formula  symmetry  case  functional  result
ZrTi$_2$Pd$_3$Zn$_6$  Imm2  -  TM  calculated bandgap energy 0.0 eV
HgGa$_4$P$_4$Se  R3m  +0.75% biaxial strain in the (0001) plane  r²SCAN  average volume per atom 22 A^3/atom